Calculated properties

formula & symmetry & functional & result & experiment \\
\hline
potassium hexafluoroniobate (KNbF6) & P42/mcm & r2SCAN meta-GGA & density 3.05 g/cc; energy relative to competing phases -36 meV per atom; cohesive energy (E_coh) 4.97 eV atom⁻¹ & - \\
AlTaO4 & C2/m & r2SCAN meta-GGA & density 6.41 g/cc; energy relative to competing phases 10 meV per atom; cohesive energy (E_coh) 7.00 eV atom⁻¹ & AlTaO4 (alumotantite, Pbcn): density = 7.47 g/cm³ \\
hafnium germanate (HfGeO4) & I41/a & r2SCAN meta-GGA & density 8.44 g/cc; energy relative to competing phases -18 meV per atom; cohesive energy (E_coh) 6.43 eV atom⁻¹ & - \\
Ta2Te3 & C2/m & r²SCAN+rVV10 & density 9.34 g/cc; energy relative to competing phases -20 meV per atom; cohesive energy (E_coh) 5.26 eV atom⁻¹; DOS at EF 0.32 per eV per atom & - \\